Q: What does GGA-PBEsol give for the (110) surface of PtNi3Al4 (P4/mmm) (8.2 Å film)?
A: The surface energy is 1.63 J/m².

Q: What does TPSS give for the (100) surface of SrSnN2 (P4/nmm) (8.0 Å film) (remark: doubtful: it includes the strain energy of another functional's geometry)?
A: The surface energy is 0.86 J/m².

Q: What does GGA-PBE give for α-sodium disulfide(10-10) surface (4.4 Å film)?
A: The surface energy is 0.39 J/m².

Q: What does WC give for a (010)-oriented surface of orthorhombic TaNb intermetallic (Cmmm, No. 65) (13.9 Å film) (remark: doubtful: it includes the strain energy of another functional's geometry)?
A: The surface energy is 2.42 J/m².